At the PBEsol+DMFT at 600 K with a fixed double counting level, Ti₆Ni₃La₄Ca₈N₁₈ in C2/m, monoclinic (double counting: fixed, bands: pbesol, kelvin: 600) shows a magnetic-ion share of the DMFT DOS at the gap edge where that share is smaller (0 if gapless or if a wide band sets the gap) of 0.00 %.

At the HSE level, Zn2RhO4 in Imma shows a calculated smallest valence-to-conduction band separation at the same k-point of 1.00 eV.

According to r²SCAN, Mg₂Ge₂O₆ in Pmma, orthorhombic has an E_f of -1.72 eV atom⁻¹. When MgGeO3 (phase not stated) is measured, the formation enthalpy is -1208.3 kJ/mol (298 K).

According to r²SCAN, the SnRu₂Lu (311) surface in Fm-3m, cubic has a specific surface energy of 1.77 J/m².

At the r2SCAN+U level, Au₂Mn₂O₅ in R-3m, rhombohedral shows a density ρ of 8.47 g/cm3, a formation energy with respect to competing phases of 312 meV/atom and a total DOS at the Fermi energy of 0.28 per eV per atom.

According to r2SCAN+rVV10, the (110) surface of Cs4VS4 in P42/nmc has an IP of 2.12 eV.

At the r²SCAN level, Be3In2O4 in Cmm2 shows an E_f of -2.28 eV atom⁻¹.

According to r2SCAN+rVV10, PtOF₂ in P2₁/c, monoclinic has a total magnetic moment per atom of 0.00 μB per atom.

At the r²SCAN level, SnBa₂Te₃ in P-3m1, trigonal shows a total magnetic moment per atom of 0.00 μB per atom.

According to derived from DFT (r2SCAN), ReSi18N30H11 in P1 (start: r²SCAN) has a band gap of the r2SCAN starting point for G0W0 of 0.96 eV.

At the r2SCAN with spin-orbit coupling, self-consistent level, AlOsFe₂ in Imma, orthorhombic shows a magnetic anisotropy constant K (r²SCAN, self-consistent) of 1.34 MJ/m³ and an E_MCA per magnetic atom (self-consistent r2SCAN+SOC) of 0.217 meV.

At the r²SCAN level, Ir₂Fe₃Ti₄Sb₃ in R3m, rhombohedral (remark: the magnetic order is undecided) shows a total magnetic moment per atom of 0.27 μB per atom.